Calculated properties

Formula & Symmetry & Theory & Result \\
\hline
AlLa$_{3}$Te$_{6}$ & Cmc2$_{1}$ & HSE & calculated minimum vertical gap between the valence and conduction bands 1.87 eV \\
GaO$_{2}$Tl & Ima2 & r²SCANh & cell volume per atom 15.6 A^3/atom \\
Cd3MnTe4 & Pmm2 & r²SCAN+rVV10 & maximum longitudinal piezoelectric strain coefficient 2.8 pC/N; maximum longitudinal piezoelectric stress coefficient 0.10 C m⁻²; largest transverse piezoelectric stress coefficient e$_{31}$,f of a film clamped in plane 0.10 C m⁻²; hydrostatic piezoelectric strain constant 0.1 pC/N; lowest eigenvalue of the piezoelectric strain tensor d$_{3jk}$ (field along polar axis 3) -2.3 pC/N; highest piezoelectric charge constant in shear 5.0 pC/N \\
pyrochlore Lu$_{2}$O$_{7}$Sn$_{2}$ & - & HSE & κ$_{lat}$ (a axis, 300 K, HSE06 BTE) 2.20 W/(m·K); lattice thermal conductivity along the b axis at 300 K from the Boltzmann transport equation with HSE06 2.20 W/(m·K); lattice thermal conductivity along the c axis at 300 K (BTE, HSE06) 2.20 W/(m·K); HSE06 BTE mean free path Λ$_{50}$ at 50% thermal conductivity accumulation at 300 K 21.5 nm; orientation-averaged phonon thermal conductivity at 300 K excluding phonon-isotope scattering (BTE with the HSE06 hybrid functional) 2.21 W/(m·K); fraction of the scattering of heat-carrying phonons arising from four-phonon (4ph) processes in an HSE06 Boltzmann transport calculation at 300 K 20.7 % \\
ordered In$_{0.5}$Al$_{0.5}$N & Pna2$_{1}$ & r²SCANh & electronic dielectric constant 5.21; frequency of the lowest-lying optic mode at the zone centre 112 1/cm; max. Gamma-point phonon frequency (incl. LO/TO splitting) 814 1/cm \\
Ge$_{5}$Te$_{6}$ & R-3m & r²SCAN & shear modulus μ 8 GPa; elastic modulus (E) 23 GPa \\
Al$_{4}$LaLu & F-43m & r²SCAN+rVV10, Reuss's bound at 300 K & Reuss bulk modulus at 300 K from dispersion-corrected r2SCAN 76.0 GPa \\
NaLuO2 & R-3m & an optimally tuned hybrid (PBE-based, with a spin-orbit correction) & calculated direct–fundamental bandgap difference (optimally tuned hybrid functional) 0.00 eV \\